Simulation summary

gaseous GeCl3(SMe) by PBE0-D3(BJ) -> shortest Ge-Cl bond length (center to ligand) 2.121 Å, maximum centre–ligand Ge–Cl bond distance 2.134 Å, d(Ge-S), centre to ligand 2.174 Å, intrinsic atomic orbital (IAO) charge of the central Ge atom 0.93 e, QTAIM charge on the central Ge 1.83 e
gaseous GeCl3(OH)⁺, doublet, cation of: trichloro(hydroxy)germane by ωB97X-D3(BJ) -> smallest germanium–chlorine internuclear separation (central atom to ligand) 2.056 Å, longest center-to-ligand Ge–Cl distance 2.178 Å, d(Ge–O) 1.708 Å, θ_min(Cl–Ge–Cl) 75 °, max. bond angle Cl-Ge-Cl 115 °, Cl-Ge-O bond angle (min.) 111 °
gaseous GeCl2(NEt2)⁻, singlet, anion of: dichloro(diethylamido)germanium by ωB97X-D3(BJ) -> smallest germanium–chlorine internuclear separation (central atom to ligand) 2.314 Å, longest center-to-ligand Ge–Cl distance 2.356 Å, d(Ge–N) 1.881 Å, angle subtended at Ge by two Cl atoms 95 °, Cl-Ge-N bond angle (min.) 96 °, largest angle subtended at Ge by Cl and N 98 °
gaseous GeCl4⁺, doublet, cation of: germanium tetrachloride by ωB97X-D3(BJ) -> smallest germanium–chlorine internuclear separation (central atom to ligand) 2.053 Å, longest center-to-ligand Ge–Cl distance 2.183 Å, θ_min(Cl–Ge–Cl) 75 °, max. bond angle Cl-Ge-Cl 120 °
gaseous GeCl3(OAc)⁻, doublet, anion of: (acetato)trichlorogermane by ωB97X-D3(BJ) -> smallest germanium–chlorine internuclear separation (central atom to ligand) 2.215 Å, longest center-to-ligand Ge–Cl distance 2.339 Å, smallest germanium–oxygen internuclear separation (central atom to ligand) 1.868 Å, longest center-to-ligand Ge–O distance 2.860 Å, θ_min(Cl–Ge–Cl) 100 °, max. bond angle Cl-Ge-Cl 157 °